DFT results

formula, space group, case, method, remark, result
Al₂Ga₂Sc₃N₇, R3m, uniaxial strain ε = +2.4% along [112̄0], HSE06, doubtful, effective mass of electrons 0.45 mₑ
Zr₂LaKO₆, Amm2, -, SCAN, -, hole effective mass (harmonic mean over directions) 1.425 mₑ